Task: estimate the rev-vdW-DF2 result for dissociation of one (CH3)3CN ligand from adsorbed Mo((CH3)3CN)2(N(CH3)2)2, giving Mo((CH3)3CN)(N(CH3)2)2* and (CH3)3CN*, on Mo(110) at a CH3 precoverage of 5.7 nm⁻² (cell cross-section 1.75 nm^2) (remark: getting through the layer probably has a higher barrier).
Answer: Mo-N bond length in the transition state (breaking bond) 3.43 angstrom, modulus of the imaginary harmonic frequency of the transition structure on a rigid slab 97 cm-1, q_Bader(ads) at the TS -1.38 e and ZPE correction to the forward barrier 0.11 eV